Task: estimate the scalar-relativistic MP2 result for an isolated pair of neutral Xe and Os atoms (lowest electronic state found, relative to the separate atoms) (remark: not checked against measurements; lacks spin-orbit coupling, which matters here).
Answer: interatomic potential energy U(r) at r = 2 Å 4.877 eV, interatomic potential energy U(r) at r = 2.4 Å 1.194 eV, interatomic potential energy U(r) at r = 2.6 Å 0.600 eV, interatomic potential energy U(r) at r = 2.8 Å 0.363 eV, interatomic potential energy U(r) at r = 3 Å 0.230 eV and interatomic potential energy U(r) at r = 3.25 Å 0.105 eV

Q: What does scalar-relativistic LDA give for the cobalt–arsenic neutral-atom pair in isolation (lowest-energy state found, with respect to the isolated atoms) (remark: not checked against measurements)?
A: The interatomic potential energy U(r) at r = 0.6 Å is 774.4 eV, the interatomic potential energy U(r) at r = 0.7 Å is 453.8 eV, the interatomic potential energy U(r) at r = 0.8 Å is 269.1 eV, the interatomic potential energy U(r) at r = 0.9 Å is 160.3 eV, the interatomic potential energy U(r) at r = 1 Å is 94.01 eV and the interatomic potential energy U(r) at r = 1.1 Å is 55.54 eV.

Task: estimate the scalar-relativistic Hartree-Fock result for the nickel–rhenium neutral-atom pair in isolation (lowest-energy state found, with respect to the isolated atoms) (remark: not checked against measurements).
Answer: interatomic potential energy U(r) at r = 0.35 Å 7476.0 eV, interatomic potential energy U(r) at r = 0.4 Å 5035.0 eV, interatomic potential energy U(r) at r = 0.45 Å 3513.6 eV, interatomic potential energy U(r) at r = 0.5 Å 2519.3 eV, interatomic potential energy U(r) at r = 0.6 Å 1348.2 eV and interatomic potential energy U(r) at r = 0.7 Å 728.4 eV

Task: estimate the scalar-relativistic Hartree-Fock result for the vanadium–silver neutral-atom pair in isolation (lowest-energy state found, with respect to the isolated atoms) (remark: not checked against measurements).
Answer: interatomic potential energy U(r) at r = 2 Å 2.641 eV, interatomic potential energy U(r) at r = 2.2 Å 0.982 eV and interatomic potential energy U(r) at r = 2.4 Å 0.147 eV

Task: estimate the scalar-relativistic ωB97M-V result for an isolated pair of neutral Nb and Pd atoms (lowest electronic state found, relative to the separate atoms) (remark: not checked against measurements).
Answer: interatomic potential energy U(r) at r = 1.3 Å 44.01 eV, interatomic potential energy U(r) at r = 1.4 Å 26.34 eV, interatomic potential energy U(r) at r = 1.5 Å 15.31 eV, interatomic potential energy U(r) at r = 1.6 Å 8.477 eV, interatomic potential energy U(r) at r = 1.8 Å 1.756 eV and interatomic potential energy U(r) at r = 2 Å -0.768 eV

Task: estimate the scalar-relativistic Hartree-Fock result for the palladium–iridium neutral-atom pair in isolation (lowest-energy state found, with respect to the isolated atoms) (remark: not checked against measurements).
Answer: interatomic potential energy U(r) at r = 0.4 Å 7942.0 eV, interatomic potential energy U(r) at r = 0.45 Å 5497.9 eV, interatomic potential energy U(r) at r = 0.5 Å 3908.0 eV, interatomic potential energy U(r) at r = 0.6 Å 2129.5 eV, interatomic potential energy U(r) at r = 0.7 Å 1222.2 eV and interatomic potential energy U(r) at r = 0.8 Å 710.7 eV

Task: estimate the scalar-relativistic MP2 result for the vanadium–manganese neutral-atom pair in isolation (lowest-energy state found, with respect to the isolated atoms) (remark: not checked against measurements; less sure, as one determinant describes the pair poorly; far from CCSD(T), as second order isn't enough).
Answer: interatomic potential energy U(r) at r = 1.2 Å 2.314 eV, interatomic potential energy U(r) at r = 1.3 Å -6.599 eV, interatomic potential energy U(r) at r = 1.4 Å -8.631 eV, interatomic potential energy U(r) at r = 1.5 Å 1.889 eV and interatomic potential energy U(r) at r = 1.6 Å 1.508 eV

Task: estimate the scalar-relativistic ωB97M-V result for the helium–titanium neutral-atom pair in isolation (lowest-energy state found, with respect to the isolated atoms) (remark: not checked against measurements).
Answer: interatomic potential energy U(r) at r = 0.6 Å 76.60 eV, interatomic potential energy U(r) at r = 0.7 Å 48.56 eV, interatomic potential energy U(r) at r = 0.8 Å 31.91 eV, interatomic potential energy U(r) at r = 0.9 Å 21.11 eV, interatomic potential energy U(r) at r = 1 Å 13.86 eV and interatomic potential energy U(r) at r = 1.1 Å 9.032 eV

Q: What does scalar-relativistic r²SCAN give for the titanium–zirconium neutral-atom pair in isolation (lowest-energy state found, with respect to the isolated atoms) (remark: not checked against measurements)?
A: The interatomic potential energy U(r) at r = 0.6 Å is 865.2 eV, the interatomic potential energy U(r) at r = 0.7 Å is 517.4 eV and the interatomic potential energy U(r) at r = 0.8 Å is 308.0 eV.

Task: estimate the scalar-relativistic LDA result for the cadmium–tantalum neutral-atom pair in isolation (lowest-energy state found, with respect to the isolated atoms) (remark: not checked against measurements; lacks spin-orbit coupling, which matters here).
Answer: interatomic potential energy U(r) at r = 1.8 Å 8.245 eV, interatomic potential energy U(r) at r = 2 Å 3.181 eV, interatomic potential energy U(r) at r = 2.2 Å 0.851 eV, interatomic potential energy U(r) at r = 2.4 Å -0.239 eV, interatomic potential energy U(r) at r = 2.6 Å -0.670 eV and interatomic potential energy U(r) at r = 2.8 Å -0.769 eV

Q: What does scalar-relativistic MP2 give for the helium–silver neutral-atom pair in isolation (lowest-energy state found, with respect to the isolated atoms) (remark: not checked against measurements)?
A: The interatomic potential energy U(r) at r = 1.3 Å is 4.666 eV, the interatomic potential energy U(r) at r = 1.4 Å is 3.147 eV, the interatomic potential energy U(r) at r = 1.5 Å is 2.189 eV, the interatomic potential energy U(r) at r = 1.6 Å is 1.570 eV, the interatomic potential energy U(r) at r = 1.8 Å is 0.874 eV and the interatomic potential energy U(r) at r = 2 Å is 0.520 eV.

Q: What does scalar-relativistic ωB97M-V give for an isolated pair of neutral Na and S atoms (lowest electronic state found, relative to the separate atoms) (remark: not checked against measurements)?
A: The interatomic potential energy U(r) at r = 0.9 Å is 62.86 eV, the interatomic potential energy U(r) at r = 1 Å is 41.43 eV, the interatomic potential energy U(r) at r = 1.1 Å is 28.23 eV, the interatomic potential energy U(r) at r = 1.2 Å is 19.66 eV, the interatomic potential energy U(r) at r = 1.3 Å is 13.69 eV and the interatomic potential energy U(r) at r = 1.4 Å is 9.245 eV.

Q: What does scalar-relativistic PBE0 give for the indium–tin neutral-atom pair in isolation (lowest-energy state found, with respect to the isolated atoms) (remark: not checked against measurements)?
A: The interatomic potential energy U(r) at r = 2.4 Å is -1.274 eV.

Task: estimate the scalar-relativistic Hartree-Fock result for the carbon–manganese neutral-atom pair in isolation (lowest-energy state found, with respect to the isolated atoms) (remark: not checked against measurements).
Answer: interatomic potential energy U(r) at r = 0.8 Å 58.59 eV, interatomic potential energy U(r) at r = 0.9 Å 33.52 eV, interatomic potential energy U(r) at r = 1 Å 19.97 eV, interatomic potential energy U(r) at r = 1.1 Å 12.45 eV, interatomic potential energy U(r) at r = 1.2 Å 8.138 eV and interatomic potential energy U(r) at r = 1.3 Å 5.447 eV

Q: What does scalar-relativistic CCSD(T) give for the chromium–manganese neutral-atom pair in isolation (lowest-energy state found, with respect to the isolated atoms) (remark: not checked against measurements)?
A: The interatomic potential energy U(r) at r = 1.2 Å is 15.21 eV, the interatomic potential energy U(r) at r = 1.5 Å is 2.844 eV, the interatomic potential energy U(r) at r = 1.6 Å is 2.127 eV, the interatomic potential energy U(r) at r = 1.8 Å is 1.125 eV, the interatomic potential energy U(r) at r = 2 Å is 0.455 eV and the interatomic potential energy U(r) at r = 2.2 Å is -0.012 eV.

Task: estimate the scalar-relativistic LDA result for the phosphorus–silver neutral-atom pair in isolation (lowest-energy state found, with respect to the isolated atoms) (remark: not checked against measurements).
Answer: interatomic potential energy U(r) at r = 2 Å -2.088 eV and interatomic potential energy U(r) at r = 2.2 Å -2.531 eV

Task: estimate the scalar-relativistic PBE0 result for the manganese–gallium neutral-atom pair in isolation (lowest-energy state found, with respect to the isolated atoms) (remark: not checked against measurements).
Answer: interatomic potential energy U(r) at r = 2 Å 0.705 eV and interatomic potential energy U(r) at r = 2.2 Å -0.190 eV

Task: estimate the scalar-relativistic ωB97M-V result for the scandium–tantalum neutral-atom pair in isolation (lowest-energy state found, with respect to the isolated atoms) (remark: not checked against measurements).
Answer: interatomic potential energy U(r) at r = 0.7 Å 622.1 eV, interatomic potential energy U(r) at r = 0.8 Å 365.9 eV and interatomic potential energy U(r) at r = 0.9 Å 220.5 eV

Task: estimate the scalar-relativistic PBE0 result for an isolated pair of neutral N and Te atoms (lowest electronic state found, relative to the separate atoms) (remark: not checked against measurements).
Answer: interatomic potential energy U(r) at r = 1.6 Å -1.233 eV and interatomic potential energy U(r) at r = 1.8 Å -2.718 eV

Task: estimate the scalar-relativistic ωB97M-V result for an isolated pair of neutral Cs and Ta atoms (lowest electronic state found, relative to the separate atoms) (remark: not checked against measurements).
Answer: interatomic potential energy U(r) at r = 0.4 Å 8527.9 eV, interatomic potential energy U(r) at r = 0.45 Å 5894.0 eV, interatomic potential energy U(r) at r = 0.5 Å 4213.2 eV, interatomic potential energy U(r) at r = 0.6 Å 2312.2 eV, interatomic potential energy U(r) at r = 0.7 Å 1328.0 eV and interatomic potential energy U(r) at r = 0.8 Å 790.4 eV

Task: estimate the scalar-relativistic ωB97M-V result for the palladium–tungsten neutral-atom pair in isolation (lowest-energy state found, with respect to the isolated atoms) (remark: not checked against measurements).
Answer: interatomic potential energy U(r) at r = 0.4 Å 7666.2 eV, interatomic potential energy U(r) at r = 0.45 Å 5303.5 eV, interatomic potential energy U(r) at r = 0.5 Å 3741.4 eV, interatomic potential energy U(r) at r = 0.6 Å 2010.3 eV, interatomic potential energy U(r) at r = 0.7 Å 1147.8 eV and interatomic potential energy U(r) at r = 0.8 Å 667.5 eV

Q: What does scalar-relativistic r²SCAN give for the fluorine–yttrium neutral-atom pair in isolation (lowest-energy state found, with respect to the isolated atoms) (remark: not checked against measurements)?
A: The interatomic potential energy U(r) at r = 1 Å is 47.44 eV, the interatomic potential energy U(r) at r = 1.1 Å is 27.68 eV, the interatomic potential energy U(r) at r = 1.2 Å is 14.94 eV, the interatomic potential energy U(r) at r = 1.3 Å is 6.599 eV, the interatomic potential energy U(r) at r = 1.4 Å is 1.090 eV and the interatomic potential energy U(r) at r = 1.5 Å is -2.469 eV.

Task: estimate the scalar-relativistic ωB97M-V result for the cesium–lanthanum neutral-atom pair in isolation (lowest-energy state found, with respect to the isolated atoms) (remark: not checked against measurements).
Answer: interatomic potential energy U(r) at r = 0.35 Å 10882.1 eV, interatomic potential energy U(r) at r = 0.4 Å 7499.6 eV, interatomic potential energy U(r) at r = 0.45 Å 5353.6 eV, interatomic potential energy U(r) at r = 0.5 Å 3824.5 eV, interatomic potential energy U(r) at r = 0.6 Å 2093.8 eV and interatomic potential energy U(r) at r = 0.7 Å 1277.0 eV

Q: What does scalar-relativistic r²SCAN give for an isolated pair of neutral Br and Hf atoms (lowest electronic state found, relative to the separate atoms) (remark: not checked against measurements)?
A: The interatomic potential energy U(r) at r = 0.8 Å is 513.3 eV, the interatomic potential energy U(r) at r = 0.9 Å is 317.9 eV and the interatomic potential energy U(r) at r = 1 Å is 201.6 eV.

Task: estimate the scalar-relativistic CCSD(T) result for the manganese–bismuth neutral-atom pair in isolation (lowest-energy state found, with respect to the isolated atoms) (remark: not checked against measurements; lacks spin-orbit coupling, which matters here; less sure, as one determinant describes the pair poorly).
Answer: interatomic potential energy U(r) at r = 1.3 Å 58.84 eV

Task: estimate the scalar-relativistic MP2 result for the cobalt–bismuth neutral-atom pair in isolation (lowest-energy state found, with respect to the isolated atoms) (remark: not checked against measurements; lacks spin-orbit coupling, which matters here; far from CCSD(T), as second order isn't enough).
Answer: interatomic potential energy U(r) at r = 1.4 Å 29.89 eV, interatomic potential energy U(r) at r = 1.5 Å 17.40 eV and interatomic potential energy U(r) at r = 1.6 Å 9.384 eV

Q: What does scalar-relativistic ωB97M-V give for the calcium–arsenic neutral-atom pair in isolation (lowest-energy state found, with respect to the isolated atoms) (remark: not checked against measurements)?
A: The interatomic potential energy U(r) at r = 0.5 Å is 1211.9 eV, the interatomic potential energy U(r) at r = 0.6 Å is 667.8 eV, the interatomic potential energy U(r) at r = 0.7 Å is 404.4 eV, the interatomic potential energy U(r) at r = 0.8 Å is 261.3 eV, the interatomic potential energy U(r) at r = 0.9 Å is 172.7 eV and the interatomic potential energy U(r) at r = 1 Å is 114.3 eV.

Task: estimate the scalar-relativistic ωB97M-V result for the silicon–chromium neutral-atom pair in isolation (lowest-energy state found, with respect to the isolated atoms) (remark: not checked against measurements).
Answer: interatomic potential energy U(r) at r = 0.45 Å 957.2 eV, interatomic potential energy U(r) at r = 0.5 Å 710.4 eV, interatomic potential energy U(r) at r = 0.6 Å 420.2 eV, interatomic potential energy U(r) at r = 0.7 Å 267.0 eV, interatomic potential energy U(r) at r = 0.8 Å 169.7 eV and interatomic potential energy U(r) at r = 0.9 Å 103.9 eV

Q: What does scalar-relativistic MP2 give for the neon–tin neutral-atom pair in isolation (lowest-energy state found, with respect to the isolated atoms) (remark: not checked against measurements)?
A: The interatomic potential energy U(r) at r = 1.1 Å is 55.64 eV, the interatomic potential energy U(r) at r = 1.2 Å is 34.87 eV, the interatomic potential energy U(r) at r = 1.3 Å is 22.05 eV, the interatomic potential energy U(r) at r = 1.4 Å is 14.13 eV, the interatomic potential energy U(r) at r = 1.5 Å is 9.180 eV and the interatomic potential energy U(r) at r = 1.6 Å is 6.055 eV.

Task: estimate the scalar-relativistic PBE0 result for an isolated pair of neutral Cu and Hf atoms (lowest electronic state found, relative to the separate atoms) (remark: not checked against measurements).
Answer: interatomic potential energy U(r) at r = 0.8 Å 402.6 eV and interatomic potential energy U(r) at r = 0.9 Å 235.0 eV

Q: What does scalar-relativistic CCSD(T) give for an isolated pair of neutral Ag and Ba atoms (lowest electronic state found, relative to the separate atoms) (remark: not checked against measurements)?
A: The interatomic potential energy U(r) at r = 1.8 Å is 9.871 eV, the interatomic potential energy U(r) at r = 2 Å is 4.153 eV, the interatomic potential energy U(r) at r = 2.2 Å is 1.387 eV, the interatomic potential energy U(r) at r = 2.4 Å is -0.030 eV and the interatomic potential energy U(r) at r = 2.6 Å is -0.775 eV.

Task: estimate the scalar-relativistic LDA result for an isolated pair of neutral Be and Os atoms (lowest electronic state found, relative to the separate atoms) (remark: not checked against measurements; lacks spin-orbit coupling, which matters here).
Answer: interatomic potential energy U(r) at r = 1.3 Å 5.941 eV, interatomic potential energy U(r) at r = 1.4 Å 2.093 eV, interatomic potential energy U(r) at r = 1.5 Å -0.342 eV, interatomic potential energy U(r) at r = 1.6 Å -1.828 eV and interatomic potential energy U(r) at r = 1.8 Å -3.060 eV